First-principles data

| compound | system | method | remark | result |
|---|---|---|---|---|
| P-4m2 phase of InAlP2 with magnesium substituted for 6.25% of its indium atoms (6.8×10²⁰ dopants per cm³) | neutral dopants arranged periodically in an ordered alloy, fixed undoped r2SCAN cell, without spin-orbit interaction | TASK on r²SCAN geometries | the same calculation in HSE06 missed its lab check | m_opt (pristine host, rigid-band model, equal hole density) 0.646 mₑ; bare plasma energy for the same number of holes in the rigid bands of the undoped host 1.21 eV |
| cubic BN (F-43m) with Sn on 6.25% of the B sites (5.3×10²¹ cm⁻³) | periodic array of neutral dopants, at the undoped r2SCAN lattice, no spin-orbit coupling | LAK on r²SCAN geometries | the same calculation in HSE06 missed its lab check | electron optical mass (pristine host, rigid-band model, same carrier concentration) 0.487 mₑ; unscreened free-carrier plasma energy from rigid filling of the undoped host's conduction bands to the same electron concentration 3.88 eV |
| P-4m2 phase of GaAlAs2 with silicon substituted for 3.12% of its gallium atoms (3.4×10²⁰ dopants per cm³) | neutral dopants arranged periodically in an ordered alloy, fixed undoped r2SCAN cell, without spin-orbit interaction | TASK on r²SCAN geometries | the same calculation in HSE06 missed its lab check; the sampled k-points may miss some valleys | m*e,opt of the undoped host at matched carrier density with jellium compensation 0.281 mₑ; unscreened plasma frequency of the undoped host with the same number of electrons in a jellium background 1.30 eV |
| BAs:C (F-43m, N_C = 5.7×10²⁰ cm⁻³, 1.56% of As sites) | neutral dopants on a regular lattice, r2SCAN cell of the dopant-free crystal, SOC off | r2SCAN meta-GGA | the same calculation in HSE06 missed its lab check | m_opt (pristine host, rigid-band model, equal hole density) 0.327 mₑ; bare plasma energy for the same number of holes in the rigid bands of the undoped host 1.55 eV |
| Te-substituted BAs (F-43m, As-site dopant fraction 6.25%, dopant concentration 2.3×10²¹ cm⁻³) | neutral dopants on a regular lattice, r2SCAN cell of the dopant-free crystal, SOC off | r2SCAN meta-GGA | the same calculation in HSE06 missed its lab check | electron optical mass (pristine host, rigid-band model, same carrier concentration) 0.404 mₑ; unscreened free-carrier plasma energy from rigid filling of the undoped host's conduction bands to the same electron concentration 2.79 eV |
| SiGe (F-43m) with V replacing 3.12% of the Ge atoms (7.3×10²⁰ cm⁻³) | neutral dopants arranged periodically in an ordered alloy, fixed undoped r2SCAN cell, without spin-orbit interaction | HSE06 on r²SCAN geometries | this method missed its lab check | m_opt (pristine host, rigid-band model, equal hole density) 0.323 mₑ; bare plasma energy for the same number of holes in the rigid bands of the undoped host 1.77 eV |
| hexagonal WS2 (2H, P63/mmc) with 6.25% Cl occupancy of the S site (2.3×10²¹ Cl atoms/cm³) | bulk layered, fixed cell of the undoped crystal (r2SCAN+rVV10), periodic neutral dopants, 3m site, SOC excluded | r²SCAN on r²SCAN+rVV10 geometries | the same calculation in HSE06 missed its lab check; another form is close in energy, and other methods may prefer it; the sampled k-points may miss some valleys | m*e,opt of the undoped host at matched carrier density with jellium compensation 0.640 mₑ; unscreened plasma frequency of the undoped host with the same number of electrons in a jellium background 2.23 eV |
| 2H-MoSe2 (P63/mmc) with Re on 4.17% of the Mo sites (6.7×10²⁰ cm⁻³) | bulk layered crystal, periodic array of neutral dopants, at the undoped r2SCAN+rVV10 lattice, no spin-orbit coupling | HSE06 on r²SCAN+rVV10 geometries | this method missed its lab check | electron optical mass (pristine host, rigid-band model, same carrier concentration) 0.623 mₑ; unscreened free-carrier plasma energy from rigid filling of the undoped host's conduction bands to the same electron concentration 1.22 eV |
| 2H-WSe2:Sb (P63/mmc, [Sb] = 3.2×10²⁰ cm⁻³, 1% of Se sites) | layered bulk, periodic dopants (q = 0), undoped r2SCAN+rVV10 cell, w/o SOC | TASK on r²SCAN+rVV10 geometries | the same calculation in HSE06 missed its lab check | m_opt (pristine host, rigid-band model, equal hole density) 0.819 mₑ; bare plasma energy for the same number of holes in the rigid bands of the undoped host 0.737 eV |
| P-4m2 phase of InAlP2 in which tin substitutes for 12.5% of the indium atoms (1.4×10²¹ dopants per cm³) | neutral dopants arranged periodically in an ordered alloy, fixed undoped r2SCAN cell, without spin-orbit interaction | HSE06 on r²SCAN geometries | this method missed its lab check; the sampled k-points may miss some valleys | m*e,opt of the undoped host at matched carrier density with jellium compensation 0.430 mₑ; unscreened plasma frequency of the undoped host with the same number of electrons in a jellium background 2.09 eV |